r2SCAN-D4//ωB97X-D3(BJ) predicts that the gas-phase dissociation Si(OMe)3(dmae) → Si(OMe)2(dmae) + OCH3 (dmae: 2-dimethylaminoethoxo) (remark: not checked against measurements) has a bond dissociation energy at 0 K of 4.75 eV.
HISS gives N on O's site next to Si on Ga's site in InGaZnO4 (P2/m) (with its cations ordered, on the O site with 2 Ga + 2 Zn neighbours at a mean 2.03 Å, net spin 0 μB at charge +2 and 1 μB at charge +1, in a metastable form at charge +2) (remark: a lower electronic state was found; one vibration describes it poorly; from an extrapolated curve; such values missed their lab check) an electron–phonon coupling strength (Huang–Rhys factor) in charge state +1, from the geometry of charge state +2 of 150.
RPBE//r2SCAN+rVV10 predicts that a neutral S atom on Si's site in clean Si(001)-2×1, strained by −3.0% in its plane (2.22 nm² cell) (remark: r2SCAN+rVV10 missed its lab check; may include the trapping of the dopant's carrier) has an E_seg(9→1), top layer, negative = favourable of -2.92 eV, a second-layer (first subsurface layer) segregation energy, referenced to the ninth layer, negative if favourable of -1.03 eV, a segregation energy from layer 9 to layer 3 (between dimer rows), negative if favorable of -0.14 eV and an E_seg(9→4), inter-row site, negative = favourable of -0.24 eV.
PBEsol ΔSCF on r2SCAN+rVV10 geometries predicts that a C atom (in a molecule with no bond to the surface; bonded to 3 H and C; one of 2 alike) of intact adsorbed Ru(EtCp)2 on hydroxyl-covered (0001) face of alpha-Al2O3 bearing 15.3 bridged OH groups per square nanometre (coverage 0.73 per nm²) (remark: its lab check passed, but had no case like this) has a C 1s binding energy (referenced to the vacuum level of the adsorbate-free surface, calibrated to one measured line) of 289.28 eV.
r2SCAN + defect scattering theory predicts that a Zr vacancy paired with an interstitial O atom in ZrSi2 (Cmcm) (remark: not checked against measurements; another form has nearly the same energy) has a direction-averaged residual resistivity per atomic percent in the dilute limit of 76.1 μΩ cm per at.%, a dilute-limit defect resistivity per at.% for current along a of 61.0 μΩ cm per at.%, a dilute-limit defect resistivity per at.% for current along b of 120 μΩ cm per at.% and a c-axis residual resistivity per atomic percent in the dilute limit of 46.8 μΩ cm per at.%.
a mean-field microkinetic model on RPBE//rev-vdW-DF2 (worse than guessing on published processes) gives Mo5Si3 thermal ALD with alternating MoO2Cl2 and Si2H6 pulses, MoO2Cl2 first, on Si-terminated Mo5Si3(110) (doses: 10 Pa for 2 s then 100 Pa for 10 s, with 5 s purges) (remark: this model missed its lab check; some by-products' volatility is assumed; saturation is unsure, as dense layers rebuild the surface; no growth of Mo5Si3, with solid SiO2 favoured; that may be false, as this functional puts deposition too far uphill) a net Mo gain per ALD cycle at a substrate temperature of 100 °C of 0.00 atoms/nm², a net Si gain per ALD cycle at a substrate temperature of 100 °C of 0.00 atoms/nm², a net Mo gain per ALD cycle at a substrate temperature of 200 °C of 0.00 atoms/nm², a net Si gain per ALD cycle at a substrate temperature of 200 °C of 0.00 atoms/nm², a net Mo gain per ALD cycle at a substrate temperature of 300 °C of 0.00 atoms/nm² and a net Si gain per ALD cycle at a substrate temperature of 300 °C of 0.00 atoms/nm².
PBEsol gives random substitution of molybdenum by gallium in Mo (Im-3m) (3.0 per 100 lattice sites) a calculated density of 10.4 g cm⁻³ and a relative volume difference from the pristine crystal with the same number of sites (uncertain by 0.5 percentage points or more) of -0.2 %.
RPBE//rev-vdW-DF2 gives atomic H adsorbed on Rh(211) precovered with 1.7 hfac per nm² (1.78 nm² cell, hfac: hexafluoroacetylacetonate) (remark: the same calculation in rev-vdW-DF2 missed its lab check on clean surfaces; the layer has a lower arrangement that the search missed; the search may have missed a lower arrangement of the layer) an E_form (ref. H2(g)) of -0.42 eV.
optB86b-vdW on r2SCAN geometries gives an interstitial Pt atom in IrSi (Pnma) (remark: not checked against measurements; it pushes an atom of Ir off its site) an E_sol(Pt) vs. bulk Pt of 1.60 eV.
HSE06 gives substitutional Rh on the Zn site in ZnO (charge 0, spin 3/2, about C3v symmetry, nucleus: Rh with 4 O at 2.11 to 2.14 Å, part of the defect and with the most spin) a spin-up minus spin-down electron count in the atom's Voronoi cell of 2.350 electrons, a s-projected spin magnetization within the atom's PAW sphere of 0.003 electrons, a p contribution to the site's PAW-sphere spin magnetisation of 0.035 electrons, an atomic d spin population ρ_d (PAW sphere) of 2.152 electrons and a f-projected spin magnetization within the atom's PAW sphere of 0.001 electrons.
rev-vdW-DF2 on r2SCAN+rVV10 geometries gives the reaction Si-Si + HBr → Si-Br + H-Si of one molecule with one Si-Si bond in hydrogenated amorphous silicon-carbon alloy (a-SiC:H) with 42 at.% H (model composition Si40C44H60) (at one 2.39 Å bond picked as typical, with the attacked Si bonded to 1 H, 2 C and 1 Si, and the leaving Si to 2 C and 2 Si at angles of 95°, 115° and 130° to the bond) (remark: barely checked against measurements; the glass is a bond-switching model; probably about 0.2 eV too low, to judge by coupled cluster on molecules; the highest of 2 saddles) a saddle-point energy (isolated molecule + pristine glass taken as zero) of 2.29 eV and an activation energy E_a from the lowest-energy pre-reaction state at the bond of 1.76 eV.
HSE06 on r2SCAN geometries predicts that an O atom (bonded to 1 In and 3 Zn; 3.80 Å from the defect) at an O vacancy (charge 0; the missing O was bonded to 3 In and 1 Zn; nearest metals In at 1.8 Å, In at 2.0 Å, Zn at 2.5 Å, In at 2.7 Å and In at 3.5 Å) in a-InZnO (In:Zn = 1:3) (remark: such values missed their lab check; a learned potential made the glass; it may ionize in a larger cell) has a ¹⁷O quadrupole coupling C_Q (eQV_zz/h) of 3.82 MHz.
LAK on r2SCAN geometries gives an O atom (bonded to 2 In and 1 Ga; 3.33 Å from the defect) at interstitial H (charge -1; as H on metal; nearest metals Zn at 1.7 Å, Zn at 1.8 Å, Zn at 2.8 Å, Zn at 3.0 Å and In at 3.0 Å) in non-crystalline In–Ga–Zn oxide with [In]:[Ga]:[Zn] = 1:1:2 (remark: such values missed their lab check; a learned potential made the glass; usually not the lowest form at this charge) a ¹⁷O quadrupole coupling C_Q (eQV_zz/h) of 4.05 MHz.
RPBE predicts that N diffusion along the Ir(111)/Si-terminated 3C-SiC(111) coincidence interface (matched at 4:3 surface cells, rotated by 30°, SiC strained by 1.9% and 1.9%) (remark: the same calculation in r2SCAN missed its lab check; an idealized interface) has an interstitial N migration energy along [-101] of 1.74 eV and an interstitial N migration energy along [1-21] of 1.74 eV.
r2SCAN+rVV10//rev-vdW-DF2 predicts that Ru(cymene)(chd) adsorbed on Ru(0001) precovered with 5.0 O per nm² (1.59 nm² cell, chd: 1,3-cyclohexadiene, cymene: p-cymene) (remark: the same calculation in rev-vdW-DF2 missed its lab check on clean surfaces) has an adsorption energy E_ads (negative = bound) of -1.81 eV and a ΔE_ads relative to the clean surface (positive = weaker adsorption) of 0.53 eV.
r2SCAN ΔSCF on r2SCAN+rVV10 geometries gives an O atom (in C5H5O3Ru; bonded to 2 O) of the adsorbed product of the step O-Ru(C5H5)* + O3 → O-Ru(C5H5O3)* (earlier: RuCp2 binds at O-H and loses Cp as CpH) on α-cristobalite SiO2(101) with 4.9 single silanols per nm² (coverage 0.61 per nm²) (remark: not checked against measurements; the product may have lower forms; less sure, as electrons probably drifted into a level that the hole pulls down) an O 1s XPS binding-energy shift relative to O bonded to 2 O in O3 gas of -7.07 eV and a final-state (screening) contribution to the O 1s core-level binding-energy shift relative to O bonded to 2 O in gaseous O3 of -2.31 eV.
optB86b-vdW gives SnSSe stacked AbC AcB on a ZrS2 layer, its S side down and Se side up (S-Sn-Se) (sites lettered from the bottom, anions in capitals, strained to a common lattice) (remark: not checked against measurements; sensitive to the choice of valence shells) a distance from the top atomic plane of the lower layer to the bottom atomic plane of the upper layer of 2.937 angstrom.
RPBE//r2SCAN+rVV10 gives the ligand transfer F* + SiCl2(CH3)2 → Cl* + SiFCl(CH3)2, which hands Cl to a top Hf atom (originally bonded to 6 F) on (-111) surface of HfF4 (1.78 nm² cell) (remark: not checked against measurements) an energy of the deepest minimum found relative to the separated reactants of 0.12 eV and a ΔE_rxn from the most strongly bound state found to the separated products of -0.22 eV.
r2SCAN predicts that the recoil ejection of SiCl2 from the surface of Cl-modified Si(100) (8.5 Cl atoms/nm² added to the clean p(2×2) buckled-dimer surface) (kick along the outward normal to the group SiCl2 as a whole, which has 2 Si-Si bonds to the surface and whose Si lies 3.57 Å below the highest atom, 1.18 nm² cell at 0 K) has a ⟨d(Si-Si)⟩ to the surface before the kick of 2.34 angstrom, a mean r(Si-Cl) in the group before the kick of 2.05 angstrom and a summed Bader atomic charges of the moiety before the momentum kick of -0.33 e.
a mean-field microkinetic model on rev-vdW-DF2 (worse than guessing on published processes) gives thermal atomic layer deposition of W on W(110) from WCl6 and CH3OH, with WCl6 dosed first (doses: 10 Pa for 2 s then 100 Pa for 10 s, with 5 s purges) (remark: this model missed its lab check; saturation is unsure, as dense layers rebuild the surface; no growth of W, with solid WCl4 favoured; that may be false, as this functional puts deposition too far uphill) a net W gain per ALD cycle at a substrate temperature of 100 °C of 0.00 atoms/nm².
HISS gives substitutional B on the Si site near the Si(001) surface covered with Si3N4 (3.8 Å into the Si from interface 1) (remark: one site in one model; shallow levels aren't counted) a stable charge q for E_V ≤ E_F ≤ E_C of Si of -1 e.
r2SCAN predicts that an In atom (with a share of the trapped electrons; neighbours O at 2.11, 2.15 and 2.17 Å; nearest metal In at 2.71 Å; 2.01 Å from the defect) at an O vacancy with one H 3.7 Å away (charge -1; as H on metal; the missing O was bonded to 2 In and 1 Ga; the metals nearest to the vacant site are In at 2.0 Å, In at 2.0 Å, In at 3.4 Å, In at 3.4 Å and In at 3.5 Å) in a-InGaO (In:Ga = 3:1) (remark: a learned potential made the glass; metals trap two of the electrons, and in HSE06 such forms are almost never as stable as charge +1) has a gain ΔN_s in sphere-integrated s-state occupation, referenced to the same atom in the defect-free system of 0.22.
HSE06 gives substitutional Y on the Hf site paired with substitutional Ga on the Hf site in ordered Hf0.5Zr0.5O2 (Pc) (polar orthorhombic phase, Hf and Zr in alternate (001) planes, charge -1, spin 1/2, about C1 symmetry, nucleus: O with 1 Hf at 2.05 Å, 1 Ga at 2.10 Å, 1 Zr at 2.19 Å and 1 O at 2.33 Å, 2.33 Å from the atom with the most spin) (remark: a lower, rearranged state exists) a smallest-magnitude principal value of the ¹⁷O hyperfine tensor of -6.09 MHz, a ¹⁷O HFC principal value A_ii (second largest in magnitude) of -7.15 MHz, a principal component of A(¹⁷O) with the largest absolute value of -145 MHz and a core-polarization contribution to the ¹⁷O isotropic hyperfine coupling constant of 39.3 MHz.
DD-r2SCAN gives substitutional N on the O site paired with substitutional Al on the Mg site in MgO (in its lowest form at each charge) (remark: not checked against measurements) a defect relaxation volume for q = 0 of -0.9 Å^3, a minimum dE_f/dε over defect orientations for biaxial tensile strain in the (001) plane, charge state 0 of 7 meV/%, a biaxial strain coefficient of the defect formation energy ((001) plane, tensile positive), highest value over all orientations, charge state 0 of 17 meV/%, a strain sensitivity of the defect formation energy under [110] uniaxial tensile stress, signed minimum over orientations (q = 0) of 3 meV/% and a maximum ∂E_form/∂ε over orientations, uniaxial tension along [110] with lateral relaxation, charge state 0 of 8 meV/%.